ordered Ge$_{2.5}$Sn$_{0.5}$N$_{4}$ (Pm), point defect V$_\text{Ge}^{0}$ (site 1 of 5), 28 atoms per supercell
functional: LDA
net spin moment of the cell: 4 μB
largest spin moment on one atom: 0.668 μB

InAs, point defect As$_\text{i}^{0}$, 32 atoms per supercell
functional: PBEsol
remark: doubtful: the moment doesn't fit the electron count, so bands are partly filled on this k-mesh
net spin moment of the cell: 0.852 μB
largest spin moment on one atom: 0.122 μB